Calculated properties

We ran r2SCAN+SOC on holes in Rb2P2S6 in Immm and found that its thermopower at 300 K for a doping level of 1e+18 cm⁻³ is 629 μV/K, its thermopower at 300 K for a doping level of 1e+19 cm⁻³ is 430 μV/K, its thermopower at 300 K for a doping level of 1e+20 cm⁻³ is 234 μV/K and its thermopower at 300 K for a doping level of 1e+21 cm⁻³ is 56 μV/K.

When hole carriers in Ba8In8O19 in Cm is calculated with r2SCAN+SOC (remark: The holes are so heavy that they may hop rather than move in bands, which the calculation assumes), the thermopower at 300 K for a doping level of 1e+18 cm⁻³ is 689 μV/K, the thermopower at 300 K for a doping level of 1e+19 cm⁻³ is 490 μV/K, the thermopower at 300 K for a doping level of 1e+20 cm⁻³ is 293 μV/K and the thermopower at 300 K for a doping level of 1e+21 cm⁻³ is 97 μV/K.

When hole carriers in Sr3BN3 in P4/mmm is calculated with HSE06+SOC, the thermopower at 300 K for a doping level of 1e+18 cm⁻³ is 548 μV/K, the thermopower at 300 K for a doping level of 1e+19 cm⁻³ is 351 μV/K, the thermopower at 300 K for a doping level of 1e+20 cm⁻³ is 172 μV/K and the thermopower at 300 K for a doping level of 1e+21 cm⁻³ is 40 μV/K.

When n-type conduction in melilite-type Y2Be2GeO7 is calculated with r2SCAN+SOC, the thermopower at 300 K for a doping level of 1e+18 cm⁻³ is -414 μV/K, the thermopower at 300 K for a doping level of 1e+19 cm⁻³ is -223 μV/K and the thermopower at 300 K for a doping level of 1e+20 cm⁻³ is -75 μV/K.

When hole carriers in Ba2SrSeO6 in Fm-3m is calculated with r2SCAN+SOC, the thermopower at 300 K for a doping level of 1e+18 cm⁻³ is 776 μV/K, the thermopower at 300 K for a doping level of 1e+19 cm⁻³ is 578 μV/K, the thermopower at 300 K for a doping level of 1e+20 cm⁻³ is 380 μV/K and the thermopower at 300 K for a doping level of 1e+21 cm⁻³ is 191 μV/K.

We ran HSE06+SOC on n-type conduction in CdInAsS in R3m and found that its thermopower at 300 K for a doping level of 1e+18 cm⁻³ is -184 μV/K and its thermopower at 300 K for a doping level of 1e+19 cm⁻³ is -59 μV/K.

We ran r2SCAN+SOC on hole carriers in RhBi2 in P21/c (remark: The undoped crystal's own electrons and holes change the coefficient by 10 μV/K or more up to 10²⁰ per cm³ at 300 K, up to 10²¹ at 600 K and up to 10²¹ at 900 K, and the second set's often at heavier doping and lower temperature too. Those values, of which some even have their sign reversed, hang on the overlap, and on giving electrons and holes the same relaxation time. HSE06 gives these bands no gap) and found that its thermopower at 300 K for a doping level of 1e+18 cm⁻³ is 18 μV/K, its thermopower at 300 K for a doping level of 1e+19 cm⁻³ is 22 μV/K, its thermopower at 300 K for a doping level of 1e+20 cm⁻³ is 47 μV/K and its thermopower at 300 K for a doping level of 1e+21 cm⁻³ is 56 μV/K.

We ran HSE06+SOC on n-type conduction in WMoSeS3 in P3m1 and found that its thermopower at 300 K for a doping level of 1e+18 cm⁻³ is -461 μV/K, its thermopower at 300 K for a doping level of 1e+19 cm⁻³ is -264 μV/K, its thermopower at 300 K for a doping level of 1e+20 cm⁻³ is -82 μV/K and its thermopower at 300 K for a doping level of 1e+21 cm⁻³ is -58 μV/K.

When n-type conduction in Ba5In4Te4S7 in Imm2 is calculated with r2SCAN+SOC, the thermopower at 300 K for a doping level of 1e+18 cm⁻³ is -329 μV/K, the thermopower at 300 K for a doping level of 1e+19 cm⁻³ is -150 μV/K and the thermopower at 300 K for a doping level of 1e+20 cm⁻³ is -55 μV/K.

When electrons in RbLaS2 in R-3m is calculated with r2SCAN+SOC, the thermopower at 300 K for a doping level of 1e+18 cm⁻³ is -554 μV/K, the thermopower at 300 K for a doping level of 1e+19 cm⁻³ is -357 μV/K, the thermopower at 300 K for a doping level of 1e+20 cm⁻³ is -172 μV/K and the thermopower at 300 K for a doping level of 1e+21 cm⁻³ is -49 μV/K.

We ran HSE06+SOC on n-type conduction in InGaS3 in Cmc21 and found that its thermopower at 300 K for a doping level of 1e+18 cm⁻³ is -312 μV/K, its thermopower at 300 K for a doping level of 1e+19 cm⁻³ is -136 μV/K and its thermopower at 300 K for a doping level of 1e+20 cm⁻³ is -35 μV/K.

When holes in SrCuAs in P63/mmc is calculated with r2SCAN+SOC (remark: The undoped crystal's own electrons and holes change the coefficient by 10 μV/K or more up to 10¹⁹ per cm³ at 300 K, up to 10¹⁹ at 600 K and up to 10²⁰ at 900 K, and the second set's often at heavier doping and lower temperature too. Those values hang on the gap, and on giving electrons and holes the same relaxation time. r2SCAN usually makes a gap too narrow. HSE06 gives these bands a gap of 0.49 eV), the thermopower at 300 K for a doping level of 1e+18 cm⁻³ is 84 μV/K, the thermopower at 300 K for a doping level of 1e+19 cm⁻³ is 152 μV/K and the thermopower at 300 K for a doping level of 1e+20 cm⁻³ is 65 μV/K.

When holes in RbSmO2 in R-3m is calculated with r2SCAN+SOC, the thermopower at 300 K for a doping level of 1e+18 cm⁻³ is 776 μV/K, the thermopower at 300 K for a doping level of 1e+19 cm⁻³ is 579 μV/K, the thermopower at 300 K for a doping level of 1e+20 cm⁻³ is 387 μV/K and the thermopower at 300 K for a doping level of 1e+21 cm⁻³ is 215 μV/K.

When n-type conduction in Ag3NbSe2S2 in Cmm2 is calculated with HSE06+SOC, the thermopower at 300 K for a doping level of 1e+18 cm⁻³ is -618 μV/K, the thermopower at 300 K for a doping level of 1e+19 cm⁻³ is -420 μV/K, the thermopower at 300 K for a doping level of 1e+20 cm⁻³ is -232 μV/K and the thermopower at 300 K for a doping level of 1e+21 cm⁻³ is -79 μV/K.

We ran HSE06+SOC on electrons in BiPO4 in P21/m and found that its thermopower at 300 K for a doping level of 1e+18 cm⁻³ is -653 μV/K, its thermopower at 300 K for a doping level of 1e+19 cm⁻³ is -456 μV/K, its thermopower at 300 K for a doping level of 1e+20 cm⁻³ is -270 μV/K and its thermopower at 300 K for a doping level of 1e+21 cm⁻³ is -118 μV/K.

When hole carriers in HgZn2Te3 in Cc is calculated with HSE06+SOC, the thermopower at 300 K for a doping level of 1e+18 cm⁻³ is 446 μV/K, the thermopower at 300 K for a doping level of 1e+19 cm⁻³ is 254 μV/K, the thermopower at 300 K for a doping level of 1e+20 cm⁻³ is 94 μV/K and the thermopower at 300 K for a doping level of 1e+21 cm⁻³ is 27 μV/K.

We ran HSE06+SOC on hole carriers in IrAsS in Pca21 and found that its thermopower at 300 K for a doping level of 1e+18 cm⁻³ is 636 μV/K, its thermopower at 300 K for a doping level of 1e+19 cm⁻³ is 438 μV/K, its thermopower at 300 K for a doping level of 1e+20 cm⁻³ is 247 μV/K and its thermopower at 300 K for a doping level of 1e+21 cm⁻³ is 91 μV/K.

We ran HSE06+SOC on hole carriers in ZnGeN2 (zinc germanium dinitride) in I-42d and found that its thermopower at 300 K for a doping level of 1e+18 cm⁻³ is 530 μV/K, its thermopower at 300 K for a doping level of 1e+19 cm⁻³ is 340 μV/K, its thermopower at 300 K for a doping level of 1e+20 cm⁻³ is 188 μV/K and its thermopower at 300 K for a doping level of 1e+21 cm⁻³ is 88 μV/K.

When electrons in WO3 in P-421m is calculated with HSE06+SOC, the thermopower at 300 K for a doping level of 1e+18 cm⁻³ is -491 μV/K, the thermopower at 300 K for a doping level of 1e+19 cm⁻³ is -298 μV/K, the thermopower at 300 K for a doping level of 1e+20 cm⁻³ is -133 μV/K and the thermopower at 300 K for a doping level of 1e+21 cm⁻³ is -20 μV/K.

We ran HSE06+SOC on n-type conduction in MgHg3S4 in P-43m and found that its thermopower at 300 K for a doping level of 1e+18 cm⁻³ is -243 μV/K, its thermopower at 300 K for a doping level of 1e+19 cm⁻³ is -88 μV/K and its thermopower at 300 K for a doping level of 1e+20 cm⁻³ is -25 μV/K.

We ran r2SCAN+SOC on electrons in Tl2WO4 in P-3m1 and found that its thermopower at 300 K for a doping level of 1e+18 cm⁻³ is -665 μV/K, its thermopower at 300 K for a doping level of 1e+19 cm⁻³ is -467 μV/K, its thermopower at 300 K for a doping level of 1e+20 cm⁻³ is -270 μV/K and its thermopower at 300 K for a doping level of 1e+21 cm⁻³ is -84 μV/K.

When hole carriers in Li4GeO4 (lithium orthogermanate) in Cmcm is calculated with r2SCAN+SOC, the thermopower at 300 K for a doping level of 1e+18 cm⁻³ is 732 μV/K, the thermopower at 300 K for a doping level of 1e+19 cm⁻³ is 534 μV/K, the thermopower at 300 K for a doping level of 1e+20 cm⁻³ is 341 μV/K and the thermopower at 300 K for a doping level of 1e+21 cm⁻³ is 175 μV/K.

We ran HSE06+SOC on n-type conduction in BeSnN2 in Pna21 and found that its thermopower at 300 K for a doping level of 1e+18 cm⁻³ is -318 μV/K, its thermopower at 300 K for a doping level of 1e+19 cm⁻³ is -140 μV/K and its thermopower at 300 K for a doping level of 1e+20 cm⁻³ is -38 μV/K.

When electrons in CuMg2InS4 in I-42m is calculated with r2SCAN+SOC, the thermopower at 300 K for a doping level of 1e+18 cm⁻³ is -308 μV/K, the thermopower at 300 K for a doping level of 1e+19 cm⁻³ is -133 μV/K and the thermopower at 300 K for a doping level of 1e+20 cm⁻³ is -37 μV/K.

We ran r2SCAN+SOC on hole carriers in ZnGa2O4 (zinc gallium oxide) in Imma and found that its thermopower at 300 K for a doping level of 1e+18 cm⁻³ is 730 μV/K, its thermopower at 300 K for a doping level of 1e+19 cm⁻³ is 532 μV/K, its thermopower at 300 K for a doping level of 1e+20 cm⁻³ is 334 μV/K and its thermopower at 300 K for a doping level of 1e+21 cm⁻³ is 141 μV/K.

We ran HSE06+SOC on electrons in Ba2Sr3CaMg2Si4O16 in Pm and found that its thermopower at 300 K for a doping level of 1e+18 cm⁻³ is -381 μV/K, its thermopower at 300 K for a doping level of 1e+19 cm⁻³ is -192 μV/K and its thermopower at 300 K for a doping level of 1e+20 cm⁻³ is -59 μV/K.

When n-type conduction in SrZrTeO6 in P-31c is calculated with r2SCAN+SOC, the thermopower at 300 K for a doping level of 1e+18 cm⁻³ is -505 μV/K, the thermopower at 300 K for a doping level of 1e+19 cm⁻³ is -312 μV/K, the thermopower at 300 K for a doping level of 1e+20 cm⁻³ is -150 μV/K and the thermopower at 300 K for a doping level of 1e+21 cm⁻³ is -38 μV/K.

When hole carriers in Ge2TeSe in Pmc21 is calculated with r2SCAN+SOC (remark: The undoped crystal's own electrons and holes change the coefficient by 10 μV/K or more up to 10¹⁹ per cm³ at 600 K and up to 10²⁰ at 900 K, and the second set's often at heavier doping and lower temperature too. Those values hang on the gap, and on giving electrons and holes the same relaxation time. r2SCAN usually makes a gap too narrow. HSE06 gives these bands a gap of 0.36 eV), the thermopower at 300 K for a doping level of 1e+18 cm⁻³ is 476 μV/K, the thermopower at 300 K for a doping level of 1e+19 cm⁻³ is 297 μV/K, the thermopower at 300 K for a doping level of 1e+20 cm⁻³ is 143 μV/K and the thermopower at 300 K for a doping level of 1e+21 cm⁻³ is 45 μV/K.

When electrons in PrAgPb in P63mc is calculated with r2SCAN+SOC (remark: The undoped crystal's own electrons and holes change the coefficient by 10 μV/K or more up to 10²¹ per cm³ at 300 K, up to 10²¹ at 600 K and up to 10²¹ at 900 K, and the second set's often at heavier doping and lower temperature too. Those values hang on the overlap, and on giving electrons and holes the same relaxation time. r2SCAN can close a real gap. In the DFT code and without spin-orbit coupling, HSE06 gives these bands no gap), the thermopower at 300 K for a doping level of 1e+18 cm⁻³ is -23 μV/K, the thermopower at 300 K for a doping level of 1e+19 cm⁻³ is -24 μV/K, the thermopower at 300 K for a doping level of 1e+20 cm⁻³ is -25 μV/K and the thermopower at 300 K for a doping level of 1e+21 cm⁻³ is -27 μV/K.

We ran HSE06+SOC on holes in Cd4SiS6 in Cc and found that its thermopower at 300 K for a doping level of 1e+18 cm⁻³ is 600 μV/K, its thermopower at 300 K for a doping level of 1e+19 cm⁻³ is 403 μV/K, its thermopower at 300 K for a doping level of 1e+20 cm⁻³ is 219 μV/K and its thermopower at 300 K for a doping level of 1e+21 cm⁻³ is 91 μV/K.

We ran r2SCAN+SOC on n-type conduction in RbGeCl3 (rubidium germanium trichloride) in P21/m and found that its thermopower at 300 K for a doping level of 1e+18 cm⁻³ is -616 μV/K, its thermopower at 300 K for a doping level of 1e+19 cm⁻³ is -419 μV/K, its thermopower at 300 K for a doping level of 1e+20 cm⁻³ is -230 μV/K and its thermopower at 300 K for a doping level of 1e+21 cm⁻³ is -101 μV/K.

When hole carriers in majindeite (Mg2Mo3O8) is calculated with HSE06+SOC (remark: The holes are so heavy that they may hop rather than move in bands, which the calculation assumes), the thermopower at 300 K for a doping level of 1e+18 cm⁻³ is 850 μV/K, the thermopower at 300 K for a doping level of 1e+19 cm⁻³ is 652 μV/K, the thermopower at 300 K for a doping level of 1e+20 cm⁻³ is 453 μV/K and the thermopower at 300 K for a doping level of 1e+21 cm⁻³ is 252 μV/K.